Calculated properties

With PET-OMat-S (machine-learned potential), we obtain for monoclinic Ti3Rh6Fe2Co [C2/m] a volume per atom of 13.7 Å3/atom.
With HSE12s, we obtain for Mo2CrRuN4 [P-3m1] a volume per atom of 9.4 Å3/atom.
With DFT (PBEsol), we obtain for tetragonal MnAu4In3 [I4/mmm] a volume per atom of 18.6 Å3/atom.
Calculations on Ir2Ni [Cmcm] with HSE06 hybrid DFT yield a volume per atom of 12.9 Å3/atom.
With DFT (PBEsol), we obtain for tetragonal ScPt2Cd [P4/mmm] a volume per atom of 16.8 Å3/atom.
With PET-MAD-S 1.6 (machine-learned potential), we obtain for cubic magnesium hexafluorostannate [Fm-3m] a volume per atom of 15.3 Å3/atom.
With MACE-MPA-0 (machine-learned potential), we obtain for orthorhombic Ru3Al2Si [Cmmm] (+1.5% biaxial strain in the (100) plane) a volume per atom of 13.5 Å3/atom.
Calculations on Hg3Zn2S2Te3 [Imm2] with DFT-LDA yield a volume per atom of 27.2 Å3/atom.